Ba2Sr2Ca15 in R-3m by r²SCAN → saturation magnetization 0.010 T, DOS spin polarization at EF 1 %
Ag2Zn2F7 in P-1 by r²SCAN → saturation magnetization 0.075 T
RbNaUCl6 in P-31c by r2SCAN+U → saturation magnetization 0.075 T
K2Cu(SO4)2·6H2O in P2_1/c by r2SCAN+U → saturation magnetization 0.036 T
LaNiHf2N4 in Cmcm by r²SCAN → saturation magnetization 0.11 T, DOS spin polarization at EF -60 %
Ta2FeRu in Fm-3m by r²SCAN → saturation magnetization 0.32 T, DOS spin polarization at EF 50 %
ThCr2Si2-type YbIr2Si2 by r²SCAN → saturation magnetization 0.036 T, DOS spin polarization at EF -50 %
YNp2O6 in P-3m1 by r²SCAN → saturation magnetization 0.50 T, DOS spin polarization at EF 100 %
Tl2Ce2MnS6 in C2/m by r2SCAN+rVV10 → saturation magnetization 0.20 T
Sr6PuO8 in Fm-3m by r2SCAN+U → saturation magnetization 0.17 T
NbFeRh2 in P4/mmm by r²SCAN → saturation magnetization 0.54 T, DOS spin polarization at EF -70 %
Zr6PdIn in Pm-3 by r²SCAN → saturation magnetization 0.027 T, DOS spin polarization at EF -3 %